Compound	Symmetry	Case	Functional	Remark	Isotropic ⁴⁵Sc hyperfine coupling a [MHz]	Axial ⁴⁵Sc hyperfine coupling b (A∥ = a + 2b) [MHz]
hafnium zirconate	Pc	substitutional scandium on the hafnium site complexed with substitutional nitrogen on the oxygen site, polar orthorhombic phase, Hf and Zr in alternate (001) planes, charge +1, spin 1/2, on the O site with 2 Hf and 1 Zr at a mean 2.11 Å, about C1 symmetry, nucleus: Sc with 6 O at 2.00 to 2.27 Å and 1 N at 2.08 Å, part of the defect, 2.08 Å from the atom with the most spin	HSE06	transition-metal guests' couplings missed their lab check	-8.69	3.18
alpha-aluminum(III) oxide	R-3c	substitutional scandium on the aluminum site, charge -1, spin 1/2, about C1 symmetry, nucleus: Sc with 6 O at 2.04 to 2.19 Å, part of the defect and with the most spin	PBEsol on HSE06 geometries	transition-metal guests' couplings missed their lab check; the orbital term is left out, and may be large	12.5	27.7
orthorhombic hafnium(IV) oxide	Pca2<sub>1</sub>	substitutional silicon on the hafnium site complexed with substitutional scandium on the hafnium site, charge -2, spin 1/2, about C1 symmetry, nucleus: Sc with 7 O at 2.13 to 2.35 Å, part of the defect, 3.25 Å from the atom with the most spin	HSE06	transition-metal guests' couplings missed their lab check; the electron may be partly the host's own	6.28	1.23
rock salt magnesium monoxide	-	substitutional titanium on the magnesium site complexed with substitutional scandium on the magnesium site, charge 0, spin 3/2, about C2v symmetry, nucleus: Sc with 6 O at 2.12 to 2.22 Å, part of the defect, 2.71 Å from the atom with the most spin	HSE06	transition-metal guests' couplings missed their lab check; the orbital term is left out, and may be large	-5.69	6.08
4H-carborundum	-	substitutional scandium on the silicon site complexed with substitutional magnesium on the silicon site, 4H polytype, charge +1, spin 2, on the hexagonal site of Si and the quasi-cubic site of Si, about Cs symmetry, nucleus: Sc with 5 C at 2.09 to 2.87 Å, part of the defect, 2.16 Å from the atom with the most spin	PBEsol on HSE06 geometries	transition-metal guests' couplings missed their lab check; the ground state is unsure; not a gapped ground state in this method	4.59	6.88